B migration along the hcp Ru (10-12)[1-210] symmetric tilt GB by DFT (r2SCAN) (remark: this method missed its lab check) => excess energy of B on a substitutional site over the most favorable B configuration there 0.38 eV, ΔE(B_i) relative to the most stable B state there 0.00 eV